DFT results

free-standing cubic (P-43m) HfO2(111) slab with 5 cation layers, at +3% biaxial strain, bare, held to its symmetry by r²SCAN on r²SCAN+rVV10 geometries (remark: not checked against measurements) -> energy of the equally strained crystal that it was cut from relative to the bulk monoclinic (P21/c) phase without strain 217.7 meV per cation